First-principles data

formula & method & remark & result \\
\hline
cyclo[C(CHCH$_3$)CHCHCHCH]* + * → cyclo[C(CHCH$_2$)CHCHCHCH]* + H* over Ru(0001) & harmonic transition-state theory on r2SCAN+rVV10//rev-vdW-DF2 & the same calculation in rev-vdW-DF2 missed its lab check on barriers & log10 of the forward rate constant in s⁻¹ (200 °C) 8.2; log10 of the forward rate constant in s⁻¹ (300 °C) 9.0; log10 of the forward rate constant in s⁻¹ (400 °C) 9.6; log10 of the backward rate constant in s⁻¹ (300 °C, per site at unit coverages) 3.7; log10 of the reaction probability per collision from the gas (300 °C) 0.0 \\
reaction MoCp(CO)2(NO)* + O* → MoCp(CO)(NO)* + CO2* on Mo(110) & harmonic transition-state theory on rev-vdW-DF2 & this method missed its lab check on barriers; only an estimate, as no saddle converged & log10 of the forward rate constant in s⁻¹ (200 °C, per site at unit coverages) -9.8; log10 of the forward rate constant in s⁻¹ (300 °C, per site at unit coverages) -5.7; log10 of the forward rate constant in s⁻¹ (400 °C, per site at unit coverages) -2.8; log10 of the backward rate constant in s⁻¹ (300 °C, per site at unit coverages) 6.6 \\